formula  symmetry  system  method  remark  result
Ge3SnSi2N8  #6  -  PBE+D2  doubtful: it includes the strain energy of another functional's geometry  energy of mixing from Ge3Si3N8 and Ge3Sn3N8 in the Pm structure 32.04 meV/atom
HfGeO4  Cmmm  (100) surface, 9.7 Å film  DFT-PBEsol  -  computed band gap 0.52 eV
ordered Hg0.8Zn0.2Te  #1  -  DFT (LDA)  -  computed band gap 0.00 eV
NiCoFe2B4  #6  -  RPBE  -  density of states within about 0.4 eV of the Fermi level 0.543 states/eV per atom; spin polarisation near the Fermi level -41.11 %; largest spin moment on one atom 0.824 μB